When rhombohedral GaIn3Te2Se2 (R3m, no. 160) is calculated with HSE06+D3, the volume per atom is 32.0 Å³ per atom.